DFT results

a bilayer of SnSSe (S-Sn-Se from the bottom) in AbC BcA stacking (sites lettered from the bottom, anions in capitals) was studied in rev-vdW-DF2 (remark: not checked against measurements; sensitive to the choice of valence shells), where its relative stacking energy (AbC AbC taken as zero) equals 25.94 meV per unit cell and its interlayer spacing d (between the facing atomic planes) equals 3.081 Å. a bilayer of PtSSe (Se-Pt-S from the bottom) on PtS2 midway between AbC AbC and AbC BcA stacking (sites lettered from the bottom, anions in capitals, strained to a common lattice) was studied in rev-vdW-DF2 (remark: not checked against measurements; sensitive to the choice of valence shells), where its relative stacking energy (AbC AbC taken as zero) equals 40.49 meV per unit cell and its interlayer spacing d (between the facing atomic planes) equals 3.059 Å.